{"formula": "alpha-aluminum(III) oxide", "case": "Pt substitutional on Al, defect charge -3, Pt in a relaxed off-site position, scattering by free carriers excluded, 1e20 defects per cm³", "xc": "HSE06 (partly with r²SCAN force constants) + T-matrix and Boltzmann transport", "remark": "the same calculation in r2SCAN missed its lab check on dopants that give free carriers; the defect's scattering is probably a little low", "average inverse relaxation time for phonon-defect scattering at 2 THz [ns⁻¹]": 29, "average inverse relaxation time for phonon-defect scattering at 3 THz [ns⁻¹]": 510, "average inverse relaxation time for phonon-defect scattering at 4 THz [ns⁻¹]": 180, "average inverse relaxation time for phonon-defect scattering at 6 THz [ns⁻¹]": 370, "average inverse relaxation time for phonon-defect scattering at 8 THz [ns⁻¹]": 280, "average inverse relaxation time for phonon-defect scattering at 12 THz [ns⁻¹]": 300}
{"formula": "elementary step Al(C2H5)I* → Al(C2H5)* + I* on the Al/Cu-terminated θ-CuAl2(101) surface", "xc": "rev-vdW-DF2", "remark": "this method missed its lab check", "Ea from the adsorbed reactant [eV]": 0.24}